Calculated properties

Co4Pt4Si3Ge in Pm, #6 by N12 → computed Eg 0.00 eV
TlHF2 in P63/mmc by Hartree-Fock → K0 15 GPa
As2S3 (diarsenic trisulfide) in P-1, #2, +2% biaxial strain in the (001) plane, other dimensions held by PBE0 → computed lowest direct bandgap 3.839 eV; vs measured: unstrained As2S3 (phase not stated): smallest direct gap 2.9 eV (single crystal, 10 K, strong direct-transition edge, optical absorption)
SnGe5 in P21/m, #11 by MACE-MPA-0 (machine-learned potential) → volume per atom 25.1 Å³ per atom